Calculated properties

WMo3N2 (P-4m2), Vac_Mo⁰ defect (site 2 of 3), supercell of 24 atoms by rVV10 -> density of states within about 0.4 eV of the Fermi level 0.544 states/eV per atom
CaI2 (R-3m), Vac_I⁰ defect, 36-site supercell, μ_I at the I-rich limit by r²SCAN+rVV10 -> formation energy 4.13 eV
ZnCuO2 (P4/mmm) by M06-SX -> calculated band gap 0.00 eV
Ba2GaSe (Cmcm) by PET-OMAD-S (machine-learned potential) -> formation energy -1.17 eV/atom
RhPd2In6 (P-3m1) by PBEsol -> density of states within about 0.2 eV of the Fermi level 0.431 states/eV per atom
CuGaCl2I2 (P1), Vac_I⁰ defect (site 2 of 2), supercell of 36 atoms by r²SCAN+rVV10 -> net spin moment of the cell 1 μB, largest spin moment on one atom 0.240 μB
Rh2CoSe6, (100)-oriented slab, thickness ≈ 9 Å, indices referred to the ordered cell by PBEsol+DMFT -> largest lasting moment of a d shell in the paramagnet 0.215 μB, largest instantaneous moment of a d shell 1.410 μB, mass enhancement of the quasiparticles 1.250
RbVCl6(010) surface (C2/m), t_film = 17.2 Å by PBEsol -> electron affinity 6.34 eV
UOs2(10-10) surface (P6_3/mmc), t_film = 14.0 Å by PBEsol -> calculated band gap 0.00 eV
Cd3Pb2Sn3S8 (Pmm2) by LDA (remark: doubtful: it includes the strain energy of another functional's geometry) -> formation energy -0.53 eV/atom
NiCu5(010) surface (Amm2), t_film = 7.5 Å by LDA -> density of states within about 0.2 eV of the Fermi level 0.442 states/eV per atom
Ag6Sn5 (C2/c), neutral Sn vacancy (site 3 of 3), 44-atom cell, Sn-rich by PET-MAD-S 1.6 (machine-learned potential) -> formation energy 0.86 eV
Pb3SnSe3Te(110) surface (P4mm), t_film = 9.4 Å by HSE06 (remark: doubtful: it includes the strain energy of another functional's geometry) -> surface energy 0.20 J/m2
BaTi4O6 (P4/mmm), Vac_Ti⁰ defect (4-fold site), relative to the pure elements, supercell of 33 atoms by HSE06 (remark: doubtful: it includes the strain energy of another functional's geometry) -> formation energy 2.65 eV
WMo (Fd-3m) by r²SCAN+SOC (remark: doubtful) -> density of states within about 0.2 eV of the Fermi level 0.432 states/eV per atom, mean Fermi velocity 5.395 10⁵ m/s
Cd5ZnSe5Te (P1), S substituting for Se (site 2 of 5), 1 in 10 by PBEsol -> substitution energy -0.12 eV